First-principles data

Compound, Space group, Method, Formation energy [eV/atom]
Li2Mo(PO4)2, P-3, r²SCAN+U, -2.43